{"formula": "L-FMg2N", "case": "fluorine vacancy defect", "xc": "r2SCAN with HSE06 band edges", "free-to-bound emission linewidth at room temperature (hole capture in charge state 0) [eV]": 0.57}
{"formula": "Al2O4Zn spinel", "sg": "Fd-3m", "case": "lithium substitutional on zinc", "xc": "r2SCAN with HSE06 band edges", "remark": "further charges may be stable", "unpaired-spin count for q = 0": 1, "unpaired-spin count for q = -1": 0.00}
{"formula": "CoO6TeW", "sg": "P2_12_12", "xc": "r2SCAN+U+rVV10", "monolayer EA [eV]": 4.50, "layer thickness between outermost atomic planes [Å]": 7.48, "basal spacing of the crystal [Å]": 8.72, "distance of closest approach between atoms of different layers [Å]": 2.85}
{"formula": "MgSn5Te6(0 1 0)", "sg": "C2/m", "case": "Sn2Te2 termination above MgSnTe2", "xc": "r2SCAN+rVV10", "average surface stress (f_xx + f_yy)/2 (positive in tension) [N/m]": 0.5}
{"formula": "yavapaiite-type BaGeO8P2", "case": "antimony substitutional on germanium, in the growth limit that most favours this defect", "xc": "r2SCAN with HSE06 band edges", "formation energy (charge +1, Fermi level at VBM) [eV]": -2.84, "formation energy (charge 0, Fermi level at VBM) [eV]": 1.35, "formation energy (charge -1, Fermi level at VBM) [eV]": 4.85}
{"formula": "CuGeLa3S7", "sg": "P6_3", "case": "lanthanum vacancy defect", "xc": "r2SCAN with HSE06 band edges", "remark": "further charges may be stable", "photoluminescence linewidth at room temperature for recombination of a conduction-band electron with the defect in charge state -2 [eV]": 0.35}
{"formula": "AlAu4(1 0 0)", "sg": "P2_13", "case": "Au termination above Au, Au and Al", "xc": "r²SCAN", "work function φ [eV]": 5.0}
{"formula": "Fe7(PO4)6", "sg": "P-1", "case": "(01-1) surface, ending in O (out of FeO) over half a plane of O, Fe (out of FeO) and PO2", "xc": "r2SCAN+U", "Δz of surface O (positive away from the slab center) [Å]": -0.07}
{"formula": "GaOSbSr(11-20)", "sg": "P6_3mc", "case": "GaOSbSr termination above GaOSbSr, from the bulk band edges", "xc": "HSE06", "E_vac − E_CBM [eV]": 2.4}
{"formula": "Sc2Se3(0 0 1)", "sg": "Fddd", "case": "ScSe2 termination above Sc2Se2", "xc": "r²SCAN", "surface formation energy [J/m^2]": 0.5}
{"formula": "LaSn2(0 0 1)", "sg": "Cmmm", "case": "half a plane of La2Sn termination above 3 Sn", "xc": "r²SCAN", "average surface stress (f_xx + f_yy)/2 (positive in tension) [N/m]": 0.5}
{"formula": "Y4C7", "sg": "P21/c", "case": "neutral C vacancy, site 4e at 0.41 0.1 0.64, C-rich", "xc": "r²SCAN", "ΔE_f [eV]": 1.3}
{"formula": "Bi3S3Se(1 0 0)", "sg": "P2_1/m", "case": "Bi termination above 2 S", "xc": "r2SCAN+rVV10", "work function φ [eV]": 4.4}
{"formula": "Ca5Si3(1 1 2)", "sg": "I4/mcm", "case": "2 Ca termination above Ca", "xc": "r²SCAN", "work function φ [eV]": 2.3}
{"formula": "LaxBi1−xVO4 (x = 0.875)", "sg": "I4_1/amd", "case": "random solid solution", "xc": "r²SCAN", "heat of mixing [meV/atom]": 1.5, "symmetric Margules parameter W [eV per shared site]": 0.080, "volumetric mass density [g/cc]": 4.81, "(V − V_Vegard)/V_Vegard [%]": 0.0}
{"formula": "cubic O3Y2", "case": "vacancy–hydrogen complex (Vac_O–H_i)", "xc": "HSE06", "(2−/−) level relative to the valence band maximum [eV]": 5.58, "(2−/−) level's depth below the conduction band minimum [eV]": 0.08}